First-principles data

crystal; space group; case; method; remark; result
wurtzite InN; P63mc; interstitial W; r²SCAN with HSE06 band edges; "an unsure finite-size correction; a lower state may be missing; spin-orbit coupling matters here, and is left out; less sure for a partly filled d or f shell; the guest may have taken a host atom's site; this method missed its lab check"; "E(6+/4+) - E_VBM 0.50 eV; E_CBM - E(6+/4+) 0.18 eV"
PH3 adsorbed on the amorphous SiO2 surface carrying 4.1 OH per square nanometre; -; coverage 0.69 per nm², intact; r²SCAN+rVV10; "one small patch, and a learned potential made the glass; the surface is metastable, as it has a lower form"; "net Bader charge of the adsorbate 0.07 e; vacuum level shift upon adsorption -0.03 eV"
CoSi; P213; S on Si's site; r²SCAN + defect scattering theory; "not checked against measurements; only the initial slope, as a whole at.% may add far less; may not be converged with the cell's size"; residual resistivity increase per at.% of defects, dilute limit 240 μΩ cm per at.%
hexagonal GaN; -; P_N, neutral, 1e20 defects/cm³, averaged over directions; PBEsol (partly with r²SCAN force constants) + T-matrix and Boltzmann transport; the same calculation in r2SCAN missed its lab check; "κph at room temperature for a 20 nm phonon-boundary scattering length 17.1 W m⁻¹ K⁻¹; κph at room temperature for a 100 nm phonon-boundary scattering length 40.5 W m⁻¹ K⁻¹; κph at room temperature for a 1000 nm phonon-boundary scattering length 85.5 W m⁻¹ K⁻¹"
Mo/N-terminated β-Mo2N(001) with adsorbed CH2CHCCH; -; -; RPBE//rev-vdW-DF2; "the same calculation in rev-vdW-DF2 missed its lab check on binding energies; the program warned about an electronic state"; "harmonic free energy of adsorption at 10 Pa and 200 °C -0.78 eV; harmonic free energy of adsorption at 10 Pa and 300 °C -0.48 eV; harmonic free energy of adsorption at 10 Pa and 400 °C -0.18 eV"
Pca2_1 ZrO2 (011) slab in vacuum (8 cation layers); -; polar axis c, at -3% biaxial strain, with 1 × (OH⁻ added on the positive face and H⁺ added on the negative face) per 36 Å² cell; HSE06 on r²SCAN+rVV10 geometries; "not checked against measurements; it may have no barrier to the lower form; sensitive to the arrangement of H; only metastable; the k-mesh can miss a band edge"; "bulk-referenced electron affinity (positive polarization face) 2.51 eV; electron affinity from the bulk CBM at the negative polar surface 1.27 eV"
*SiI3N(C(CH3)(NCH3))(CH3) dissociation to *Me-amd + *SiI3 on the Ni termination of δ-Ni2Si(100) (unit cell with b < a < c); -; Me-amd: N,N'-dimethylacetamidinate; rev-vdW-DF2; "this method missed its lab check; the path may rise further; only an estimate, as no saddle converged; further bonds break past the saddle"; apparent activation energy relative to the gas-phase reactant -1.90 eV
reaction Ir(CH2CHCHCH2)(Cp)* → Ir(Cp)* + CH2CHCHCH2* on Ir(111); -; -; optB88-vdW//rev-vdW-DF2; this method puts whole depositions too far uphill; surface reaction energy ΔE, each adsorbate in its own cell -3.05 eV
a free-standing (101) film of 8 cation layers cut from polar orthorhombic (Pca21) HfO2; -; polar axis c, with 1 × (O replaced by NH) on each face per 36 Å² cell; r²SCAN+rVV10; "not checked against measurements; includes the effect of the field from its faces' net charge; it may have no barrier to the lower form; only metastable"; "excess stress per surface in the direction of the 5.01 Å cell edge (positive values tensile) -3.39 N/m; excess in-plane normal force per unit width per face perpendicular to the 5.01 Å cell edge (positive in tension) 2.18 N/m; absolute in-plane excess shear stress per surface parallel to the 5.01 Å cell edge 0.32 N/m"
GaInO4Zn; P2/m; V_O–N_O pair, Ga and Zn ordered in rows, charge 0, spin 1/2, on the O site with 2 Ga and 2 Zn at a mean 1.99 Å and the O site with 2 Ga and 2 Zn at a mean 2.03 Å, about C1 symmetry, nucleus: In with 6 O at 2.15 to 2.23 Å, 3.64 Å from the atom with the most spin; DFT-HSE06; this charge is never the stable one; "indium-115 quadrupole coupling constant eQV_zz/h 156 MHz; electric field gradient asymmetry parameter 0.76; Voronoi spin population of the atom 0.004 electrons; integrated s spin density inside the atomic PAW sphere 0.003 electrons; spin-up minus spin-down p occupation in the atom's PAW sphere 0.001 electrons; d-projected spin magnetization within the atom's PAW sphere 0.001 electrons"
Mo(110): cyclo[C(CCH)CHCHCHCHCH]* → cyclo[C(CCH)CCHCHCHCH]* + H*; -; -; optB88-vdW//rev-vdW-DF2; the same calculation in rev-vdW-DF2 missed its lab check; "intrinsic activation energy of the surface step, from the adsorbed reactant 1.07 eV; apparent activation energy relative to the gas-phase reactant -4.13 eV"
gas-phase ion-pair formation e⁻ + RhCp(C2H4)2 → Rh(C2H4)2⁺ + Cp⁻ + e⁻; -; -; B2GP-PLYP-D3(BJ)//ωB97X-D3(BJ); "not checked against measurements; a ground state's spin is unsure"; minimum energy thermochemically required for the reaction at 0 K 8.84 eV
the gas-phase reaction Si3H8 → SiH3SiHSiH3 + H; -; -; RPBE//PBE0-D3(BJ); not checked against measurements; ΔHr(T = 298 K) 332.3 kJ/mol
amorphous InGaO_x (In/Ga = 3/1); -; O atom (bonded to 2 In and 1 Ga at 1.83 to 2.15 Å), defect-free, quenched sample 3; HSE06 on r²SCAN geometries; "such values missed their lab check; a learned potential made the glass"; ¹⁷O C_Q 4.79 MHz
gaseous AlH2(CF3); -; -; PBE0-D3(BJ); -; "dipole moment 2.35 D; ε_HOMO -8.79 eV; calculated HOMO-LUMO separation 6.57 eV; zero-point vibrational correction 69.1 kJ/mol; standard molar entropy S°_m(298 K) 336 J/(mol K); harmonic frequency of the strongest IR band 756 cm⁻¹"
a-In–Ga–Zn–O with cation ratio In:Ga:Zn = 5:1:3; -; "O atom (neighbours Zn at 2.08 Å (which has 4 O), In at 2.14 Å (5 O), In at 2.15 Å (5 O), In at 2.28 Å (6 O); 2.69 Å from the defect) at an O vacancy (charge 0; the missing O was bonded to 2 In and 2 Zn; nearest metals In at 1.4 Å, Zn at 1.8 Å, Zn at 2.6 Å, In at 2.6 Å and Zn at 3.1 Å)"; DFT-r2SCAN; "not checked against measurements; a learned potential made the glass; with the core hole its sign may differ"; "initial-state O 1s core-level shift (CLS) from the mean O binding energy in the defect-free film -0.12 eV; initial-state O 1s core-level binding energy shift relative to the same atom in the defect-free structure 0.25 eV"
(100) silicon substrate, originally bare with buckled dimers in a p(2×2) pattern, that has taken up 6.8 × 10¹⁴ Cl atoms cm⁻²; -; recoil ejection of SiCl from the surface, kick along the outward normal to the group SiCl as a whole, which has 3 Si-Si bonds to the surface and whose Si lies 1.94 Å below the highest atom, 1.18 nm² cell at 0 K, one trajectory after a recoil of 9.526 eV; r²SCAN molecular dynamics; -; "normal component of the SiCl kinetic energy after 9.72 fs 8.56 eV; normal component of the SiCl kinetic energy after 20.2 fs 6.45 eV; normal component of the SiCl kinetic energy after 33.85 fs 3.97 eV; normal component of the SiCl kinetic energy after 50.62 fs 2.57 eV; normal component of the SiCl kinetic energy after 69.29 fs 1.84 eV; normal component of the SiCl kinetic energy after 91.63 fs 1.25 eV"
gaseous CF3CHFCF3; -; name: 1,1,1,2,3,3,3-heptafluoropropane; B2GP-PLYP-D3(BJ)//ωB97X-D3(BJ); not checked against measurements; "adiabatic electron affinity (AEA) with a strongly stretched anion geometry 0.16 eV; vertical detachment energy (VDE) of the highly stretched anion 3.18 eV"
GeSi3; P-4m2; Mn_Si, an ordered alloy, on the 2g site with 2 Si + 2 Ge neighbours at a mean 2.38 Å; DFT-r2SCAN; -; "d_min(Mn–Si), q = +1 2.42 Å; Mn displacement from the ideal lattice site, charge state +1 0.03 Å; d_min(Mn–Si), q = 0 2.39 Å; Mn displacement from the ideal lattice site, charge state 0 0.10 Å; d_min(Mn–Si), q = -1 2.40 Å; Mn displacement from the ideal lattice site, charge state -1 0.06 Å"
reaction Ru(acac)2(CO)* → Ru(acac)(CO)* + acac* on Ru/Si-terminated CsCl-type RuSi(110); -; acac: acetylacetonate; r²SCAN+rVV10//rev-vdW-DF2; the same calculation in rev-vdW-DF2 missed its lab check; intrinsic activation energy of the surface step, from the adsorbed reactant 0.51 eV
CHCHCCHCHC* dissociation into CCHCHCCHC* and H* on the Si-terminated C49-TiSi2(021) surface (a < c < b); -; -; harmonic transition-state theory on rev-vdW-DF2; "this method missed its lab check on barriers; the surface itself rearranges"; "log10 of the forward rate constant in s⁻¹ at 200 °C 5.7; log10 of the forward rate constant in s⁻¹ at 300 °C 7.1; log10 of the forward rate constant in s⁻¹ at 400 °C 8.2"
Σ83 (735)[11-2] symmetric tilt grain boundary in rock-salt HfN; -; -; RPBE; not checked against measurements; work of separation 2.43 J m⁻²
the reaction Ta(CH3)3Cl2* + H* → Ta(CH3)3Cl* + HCl* on Si-terminated TaSi2(10-12); -; -; optB88-vdW//rev-vdW-DF2; this method puts whole depositions too far uphill; surface reaction energy ΔE, each adsorbate in its own cell 1.30 eV
reaction IrOF4(g) + e⁻ → IrF4(g) + O⁻(g); -; -; ωB97M-V//ωB97X-D3(BJ); "not checked against measurements; unsure, as CCSD(T) disagrees"; minimum energy thermochemically required for the reaction at 0 K 0.97 eV
CuCl + H2O dissociation channel of the isolated CuCl(OH2) molecule; -; -; PBE0-D3(BJ)//ωB97X-D3(BJ); not checked against measurements; dissociation energy at 0 K 1.16 eV
amorphous InZnO_x (In/Zn = 2/1); -; "O atom (bonded to 2 In and 2 Zn; 3.17 Å from the defect) at an O vacancy (charge +2; the missing O was bonded to 1 In and 3 Zn; nearest metals Zn at 2.0 Å, Zn at 2.0 Å, Zn at 2.3 Å, In at 2.7 Å and In at 3.3 Å)"; DFT-r2SCAN; "such values missed their lab check; a learned potential made the glass"; "¹⁷O C_Q 3.12 MHz; quadrupolar asymmetry parameter ηQ 0.17"
substrate-free HfO2 film 6 cation layers thick, cut parallel to the (101) plane of the tetragonal P42/nmc crystal; -; indexed on a 3.6 × 3.6 × 5.2 Å cell, bare, doped with 1 Al for Hf and 1 interstitial H per 45 Å² cell, dopants in the second cation layer; LDA on r²SCAN+rVV10 geometries; "the same calculation in r2SCAN+rVV10 missed its lab check; the doped film is only metastable; the doped film is only metastable with the dopants in the middle"; solute segregation energy E_segr from the film's mid-thickness (negative for favourable segregation) -0.342 eV per Al
theta-Al2O3; C2/m; H_i–H_i pair, charge 0, Cs symmetry, atom: the other of the defect's two H, with 1 H and 2 Al as neighbours; DFT-r2SCAN; -; "Einstein frequency along the stiffest axis (all other atoms fixed) 3190 cm⁻¹; single-atom vibrational frequency along the axis of intermediate stiffness with all other atoms frozen 1054 cm⁻¹; single-atom vibrational frequency in the softest direction with all other atoms frozen 936 cm⁻¹"
gaseous AsH2Cl; -; name: chloroarsine; ωB97X-D3(BJ); -; "As partial atomic charge (Hirshfeld) 0.19 e; charge on each hydrogen atom by Hirshfeld partitioning -0.01 e; Cl partial atomic charge (Hirshfeld) -0.17 e"
ZrCp(NMe2)3 adsorbed on TiN(111), with a full layer of O in the places of the next N; -; coverage 0.68 per nm², intact; vdW-DF2; "an idealized termination; a bond of the surface opens"; minimum N-Ti distance between adsorbate N and surface Ti 2.09 Å
one Pb atom on free-standing pristine monolayer 1T-HfSe2; -; where it lands; r²SCAN+rVV10; this method missed its lab check; distance from the sheet's mid-plane 3.37 Å
bare TiN(100) vs. amorphous SiO2 (4.1 OH nm⁻²); -; "initial uptake of (2,4-dimethylpentadienyl)(ethylcyclopentadienyl)ruthenium after the inhibitor 3-hexyne (100 Pa; a full layer wherever it stays), precursor at 10 Pa"; transition-state theory on optB88-vdW//r²SCAN+rVV10 (no better than guessing on published processes); "r2SCAN+rVV10 missed its lab check on sticking probabilities; first steps on ideal surfaces, not a film's selectivity; one patch of a glass that a learned potential made; the slab has a lower form; this approach missed its lab check on selectivity; uptake on SiO2 is rough; uptake on TiN(100) is rough"; "log₁₀(r(TiN(100))/r(SiO2)), T = 250 °C -40.8; log₁₀(r(TiN(100))/r(SiO2)), T = 350 °C -35.3"